DFT results

With PET-OMat-S (machine-learned potential), we obtain for a (10-10)-oriented Ca3NiIn3Ge2 surface (P-62m) (thickness t = 12.6 Å) a surface energy of 0.77 J/m².
With PET-OMat-S (machine-learned potential), we obtain for a (100)-oriented Cs2NiBr5 surface (I4mm) (thickness t = 18.8 Å) a surface energy of 0.08 J/m².
Calculations on a (110)-oriented HfZr5In4 surface (P4/mmm) (thickness t = 4.4 Å) with PET-OMat-S (machine-learned potential) yield a surface energy of 1.20 J/m².
With TM, we obtain for a (11-20)-oriented KYO2 surface (P63/mmc) (thickness t = 5.1 Å) (remark: doubtful: it includes the strain energy of another functional's geometry) a surface energy of 1.35 J/m².
Calculations on a (101)-oriented Cu2ZnCl4 surface (I-42m) (thickness t = 9.5 Å) with DFT-r2SCAN yield a surface energy of 0.12 J/m².
Calculations on a (110)-oriented ZrGeO4 surface (I41/amd) (thickness t = 4.7 Å) with rigid-ion Morse (force field) yield a surface energy of 1.94 J/m².
Calculations on a (100)-oriented RuIr2Co surface (I4/mmm) (thickness t = 5.6 Å) with DFT-HSE06 (remark: doubtful: it includes the strain energy of another functional's geometry) yield a surface energy of 2.80 J/m².
Calculations on a (100)-oriented HfCu4Zn4 surface (I4/mmm) (thickness t = 12.6 Å) with DFT-PBEsol yield a surface energy of 1.68 J/m².
With DFT-r2SCAN, we obtain for a (100)-oriented VCr2Mn surface (I4/mmm) (thickness t = 6.0 Å) (remark: doubtful: it includes the strain energy of another functional's geometry) a surface energy of 2.34 J/m².
With PET-OMat-S (machine-learned potential), we obtain for a (11-20)-oriented Sr6Pt2Au surface (P-31m) (thickness t = 11.1 Å) a surface energy of 0.46 J/m².
With DFT-r2SCAN, we obtain for a (001)-oriented Au4Cu2Zn3 surface (C2/m) (thickness t = 17.7 Å) a surface energy of 0.91 J/m².
With r²SCAN+rVV10+SOC, we obtain for the (110) surface of K2LiGaAs2 (Cmce) (14.4 Å film) a surface energy of 0.56 J/m².
With MACE-MPA-0 (machine-learned potential), we obtain for a (11-20)-oriented VHfNbC3 surface (P3m1) (thickness t = 4.7 Å) a surface energy of 2.69 J/m².
With r²SCAN+rVV10, we obtain for the (100) surface of Cu2GeS2Te (Imm2) (7.8 Å film) a surface energy of 0.52 J/m².
With DFT-r2SCAN, we obtain for a (10-11)-oriented D019 WIr3 surface (P63/mmc) (thickness t = 6.4 Å) a surface energy of 3.43 J/m².
Calculations on the (110) surface of TiV2Mo (F-43m) (4.3 Å film) with DFT (LDA) (remark: doubtful: it includes the strain energy of another functional's geometry) yield a surface energy of 2.60 J/m².
Calculations on the (110) surface of Rh5Zn4Si (P4/mmm) (8.3 Å film) with DFT-r2SCAN yield a surface energy of 1.83 J/m².
With DFT-r2SCAN, we obtain for the (10-10) surface of Pb3CdS2Se2 (R-3m) (3.6 Å film) a surface energy of 0.42 J/m².
Calculations on a (100)-oriented CaNiAgGe surface (P4/nmm) (thickness t = 7.9 Å) with DFT-PBEsol yield a surface energy of 0.86 J/m².
Calculations on the (10-10) surface of Cd2ZnS3 (P63mc) (6.9 Å film) with DFT-PBEsol yield a surface energy of 0.37 J/m².
With r²SCAN+SOC, we obtain for a (100)-oriented Hf2PtSi2 surface (P4/mbm) (thickness t = 12.6 Å) (remark: doubtful: it includes the strain energy of another functional's geometry) a surface energy of 1.99 J/m².
With EAM (force field), we obtain for a (100)-oriented Ag5Cu2 surface (C2/m) (thickness t = 14.2 Å) a surface energy of 1.14 J/m².
With HSEsol, we obtain for a (001)-oriented Na4SnSe4 surface (P-421c) (thickness t = 10.9 Å) (remark: doubtful: it includes the strain energy of another functional's geometry) a surface energy of 0.35 J/m².
With DFT-r2SCAN, we obtain for a (0001)-oriented Pd3Se2 surface (R32) (thickness t = 13.0 Å) (remark: doubtful: it includes the strain energy of another functional's geometry) a surface energy of 1.03 J/m².
With DFT-r2SCAN, we obtain for a (10-10)-oriented Li4BaBi2 surface (R-3m) (thickness t = 5.6 Å) (remark: doubtful: the cells may differ in a second way, such as a distortion that only some of them made, so their differences needn't come from the stated change) a surface energy of 0.57 J/m².
Calculations on a (001)-oriented CaPtSi surface (P213) (thickness t = 12.6 Å) with DFT-HSE06 (remark: doubtful: it includes the strain energy of another functional's geometry) yield a surface energy of 1.36 J/m².
With DFT-HSE06, we obtain for the (001) surface of perovskite LuGaO3 (Pnma) (10.3 Å film) a surface energy of 1.51 J/m².
With SevenNet-l3i5 (machine-learned potential), we obtain for a (010)-oriented CsLiCdO2 surface (P-1) (thickness t = 16.9 Å) a surface energy of 0.39 J/m².
With DFT-r2SCAN, we obtain for a (10-10)-oriented CePtIn surface (P-62m) (thickness t = 6.5 Å) (remark: doubtful: it includes the strain energy of another functional's geometry) a surface energy of 1.37 J/m².
Calculations on a (100)-oriented Y5SbBi4 surface (Immm) (thickness t = 8.8 Å) with DFT-PBEsol yield a surface energy of 1.05 J/m².
With optPBE-vdW, we obtain for the (100) surface of TiCoGe2 (P4/nmm) (5.5 Å film) (remark: doubtful: it includes the strain energy of another functional's geometry) a surface energy of 1.79 J/m².
Calculations on a (110)-oriented BaMnAs2O8 surface (C2/m) (thickness t = 8.9 Å) with DFT-PBEsol (remark: not the ground state) yield a surface energy of 0.84 J/m².